Calculated properties

Crystal & Space group & Case & lab value & Functional & Remark & Result \\
\hline
Al5Cu6Ta & Cmmm & (001) biaxial strain, ε = +0.8% & - & r²SCAN & - & cell parameter a 4.105 Å; length of lattice vector b 12.62 Å; unit-cell edge length c 6.216 Å; theoretical density 7.191 g/cm^3; average nearest-neighbor distance 2.521 Å; minimum distance from Ta to its nearest neighbors 2.665 Å \\
Sc2Fe3Ir & R-3m & spins up-up-down & - & r²SCAN & - & near-Fermi-level density of states (DOS, window half-width ≈ 0.2 eV) 0.738 states/eV per atom; DOS spin polarization near EF -20.67 %; maximum site-projected spin moment 2.592 μB \\
Mo5CrTa6 & Immm & - & - & r²SCAN & - & Debye characteristic temperature from elastic data 303.8 K \\
ordered Sc0.5Al0.5N & C2/m & - & - & GGA-PBEsol & - & harmonic mean of the directional hole effective masses 0.417 m_e \\
ZnCo3Y4 & Pmm2 & - & - & r²SCAN & doubtful: it relaxed to a cell whose proportions differ from the given one's by over 8% & near-Fermi-level density of states (DOS, window half-width ≈ 0.2 eV) 0.691 states/eV per atom; DOS spin polarization near EF -24.73 %; maximum site-projected spin moment 1.585 μB \\
strontium fluoride & P4/nmm & - & - & LDA & - & computed minimum vertical band gap 6.311 eV \\
FeNi2Co2Pt4 & Cm & - & - & PBEsol+DMFT & - & max. long-lived d moment (PM state) 2.672 μB; maximum instantaneous local moment of a d shell 2.875 μB \\
C5H5NO3S & P21/c & at 4 GPa & - & HSE06+D3(BJ) & - & CBM effective mass 1.60 m_e \\
SnAgU & P63/mmc & - & - & HSE06 & - & magnetic moment per atom 0.96 μB/atom \\
Pt3CoGeSi3 & Pm & (010) biaxial strain, ε = -1.6% & - & GGA-PBEsol & - & mean atomic volume 14.1 Å³/atom \\
OsMnCsO6 & P312 & - & - & r²SCAN & - & mean atomic volume 16.6 Å³/atom \\
Nb3TiC4 & Pmm2 & - & - & PET-OMat-S (machine-learned potential) & without LO-TO splitting & highest phonon wavenumber at q = 0 (without LO–TO splitting) 580 1/cm \\
tetragonal scheelite BiVO4 & I41/a & +1.6% biaxial strain in the (001) plane & - & DSH & - & computed minimum vertical band gap 4.160 eV \\
Sn3S2Se2Te2 & P3m1 & ordered, space group P3m1, 33% unlike pairs & - & rev-vdW-DF2 & - & near-Fermi-level density of states (DOS, window half-width ≈ 0.4 eV) 0.362 states/eV per atom \\
NbPSe & P4/nmm & - & - & PET-OMat-S (machine-learned potential) & without LO-TO splitting & highest phonon wavenumber at q = 0 (without LO–TO splitting) 356 1/cm \\
Hg2GeSiAs4 & Fmm2 & - & - & r²SCAN & - & mean atomic volume 25.0 Å³/atom \\
Sc2Se & P63mc & - & - & MS-B86bl & - & ΔHf -1.00 eV atom⁻¹ \\
VIn3O7 & R3m & - & - & GGA-PBEsol & - & mean atomic volume 14.7 Å³/atom \\
Sr2Ca2PBiO & I4mm & - & - & HSE06 & - & mean atomic volume 26.3 Å³/atom \\
GeSi10C5 & P3m1 & at 8 gigapascals & - & GGA-PBEsol & - & near-Fermi-level density of states (DOS, window half-width ≈ 0.4 eV) 0.272 states/eV per atom \\
Tl2CaSe2O8 & R-3m & - & - & vdW-DF-cx & - & CBM effective mass 1.05 m_e \\
ordered Mg0.4Hg0.6Se & I-4m2 & - & - & PET-MAD-S 1.6 (machine-learned potential) & - & ΔHf -0.73 eV atom⁻¹ \\
C8H6I4 & P-1 & at 3 GPa & - & LDA & - & CBM effective mass 2.28 m_e \\
Fe2Rh5Si & Pbam & - & - & BEEF-vdW & - & ΔHf -0.31 eV atom⁻¹ \\
ordered Cu2Zn0.5Hg0.5SnSe3Te & Cm & uniaxial strain ∥ [010]: +3%, transverse dimensions constant & - & r²SCAN & - & elastic strain energy 5.804 meV/atom; applied uniaxial stress (σ > 0 for tension) 2.540 GPa \\
ordered Ga0.6Al0.4As & I-4m2 & uniaxial strain ∥ [100]: +3%, transverse dimensions constant & Ga0.6Al0.4As (alloy, F-43m): band gap 1.92 eV (film, 296 K, band-edge photoluminescence peak energy, composition by AES) & HSE06 & doubtful: the k-mesh, or the interpolation on it, may be too coarse & computed band gap Eg 1.55 eV \\
GaAlNp & P6/mmm & (0001) biaxial strain, ε = +1.2% & - & PET-OMat-S (machine-learned potential) & - & mean atomic volume 19.3 Å³/atom \\
MnRb2H4 & I4/mmm & - & - & GGA-PBEsol & not the ground state & theoretical density 3.289 g/cm^3; average nearest-neighbor distance 2.131 Å; cell parameter a 3.938 Å; unit-cell edge length c 14.97 Å; average of the 6 shortest interatomic distances from the Mn site 1.910 Å \\
CuZrMg2 & I4/mmm & - & - & SevenNet-l3i5 (machine-learned potential) & - & mean atomic volume 19.5 Å³/atom \\
Zn2Hg4S3Te3 & P3m1 & - & - & SOGGA & - & Voigt–Reuss–Hill shear modulus 16.69 GPa; polycrystalline Young's modulus (Hill) 45.41 GPa; c11 81.30 GPa; c12 40.77 GPa; c13 37.39 GPa; c33 93.51 GPa \\
zinc polonide & P63mc & (0001) biaxial strain, ε = +3% & - & PET-MAD-S 1.6 (machine-learned potential) & - & elastic strain energy 14.37 meV/atom; mean biaxial stress (tension positive) 2.296 GPa \\
FeCo4Ga & C2/m & - & - & MACE-MPA-0 (machine-learned potential) & - & ΔHf -0.05 eV atom⁻¹ \\